{"compound": "HfO2", "space_group": "Pmn21", "system": "(100) surface, 8.5 Å film", "method": "HSE12", "calculated band gap [eV]": 4.88, "experimental value": "bulk HfO2 (amorphous): band gap = 5.7 eV (electron energy loss spectroscopy)"}
{"compound": "LiCNS", "space_group": "Pnma", "method": "SCAN", "calculated maximum bandgap in the neighbourhood of the Fermi energy [eV]": 3.983, "calculated energy of the lowest unoccupied state relative to the highest occupied state [eV]": 3.983}